DFT results

Formula	Space group	Functional	in-plane (ab) hole effective mass [m₀]
rhombohedral rubidium yttrium beryllium chloride RbYBe2Cl8	R-3, No. 148	r2SCAN+rVV10	4.5